DFT results

Q: What does PBEsol ΔSCF on r2SCAN+rVV10 geometries give for a surface Hf atom (bonded to 6 O, and to O of the adsorbate; 1.9 Å below the adsorbate-free surface's top heavy atom) beside intact adsorbed acetic acid on hydroxylated (-111) facet of m-HfO2 bearing 2.3 terminal and 2.3 bridging OH groups plus 2.3 adsorbed H2O per nm² (areal coverage of 0.76 per square nanometer) (remark: its lab check passed, but had no case like this; at best metastable, as a reacted form is lower; less sure for a transition metal in a compound)?
A: The core-level Hf 4f7/2 binding-energy shift (relative to the substrate's own line) is 0.35 eV.